First-principles data

HSE06-D3(BJ)//r²SCAN+rVV10 gives the reaction O-H* + Hf(NO3)4 → O-Hf(NO3)3* + HNO3 on methylated amorphous SiO<sub>2</sub> with 2.8 Si-CH<sub>3</sub>/nm² and 1.4 OH/nm² (model of SiOCH) (supercell area of 1.45 nm²) (remark: r2SCAN+rVV10 missed its lab check on barriers; one patch of a glass that a learned potential made; the saddle covers only an earlier part of the step; the slab may have a lower form) an E<sub>TS</sub> − E<sub>IS</sub>, with the adsorbed state as initial state (IS) of 0.38 eV and an E<sub>TS</sub> − E(separated reactants) of -0.60 eV. HSE06-D3(BJ)//r²SCAN+rVV10 predicts that the reaction Si3H8(g) → Si2H5* + SiH3* (dissociative adsorption; the two halves go to facing atoms of two dimer rows) at whichever two nearby dimer atoms give the lowest path (bare Ge and bare Ge) on clean Ge(001) 2×1 (surface supercell of 2.56 nm²) (remark: r2SCAN+rVV10 missed its lab check on barriers) has a surface reaction barrier from the adsorbed reactant, E<sub>act</sub> of 0.63 eV, a saddle-point energy relative to the separated reactants of -0.30 eV, a reverse reaction barrier of 1.52 eV and an overall energy barrier (largest rise from any state to a later one) of 0.63 eV. RPBE//r²SCAN+rVV10 gives the reaction GeH4(g) + Cl* → H* + GeH3Cl(g) (exchange with a surface group; the two bonds swap partners) at a surface Ge atom next to Ge on Cl-covered Si(001)-2×1 (2.36 nm² cell) (remark: not checked against measurements) a surface reaction barrier from the adsorbed reactant, E<sub>act</sub> of 1.98 eV, a saddle-point energy relative to the separated reactants of 2.06 eV, a reverse barrier from the adsorbed products of 1.19 eV and an overall energy barrier including desorption (largest rise from any state to a later one) of 2.06 eV. r²SCAN+rVV10 gives the reaction Ru(EtCp)* + H2 → RuH(EtCp)* + H* (with that H on an atom that held the fragment) on amorphous Si3N4 with 4.3 NH2 and 4.3 NH per nm², carrying the product of N-H* + Ru(EtCp)(dmpd) → N-Ru(EtCp)* + Hdmpd (supercell area of 1.16 nm²) (remark: not checked against measurements; a higher saddle may lie on the way; an unconfirmed saddle; includes a rearrangement of the surface; its edge-sharing tetrahedra may be unusually reactive; one patch of a glass that a learned potential made; the precursor's own reaction is doubtful; the reference surface relaxed to a lower form; the slab has a lower form) an E<sub>TS</sub> − E<sub>IS</sub>, with the adsorbed state as initial state (IS) of 0.91 eV. RPBE//r²SCAN+rVV10 predicts that the etch step (*O)(*Si)(*SiH)SiF + HF(g) → (*Si)(*SiH)SiF2···*OH (HF adding across the Si-O back bond; O inserted in one of its back bonds) on Si(100)-(2×1):H with one H per dimer atom (in-plane cell area of 1.18 nm²) (remark: r2SCAN+rVV10 missed its lab check on barriers) has an E(TS) − E(adsorbed reactants) of 1.14 eV, a relative TS energy (separated reactants = 0) of 1.06 eV and an activation energy of the reverse reaction of 0.34 eV.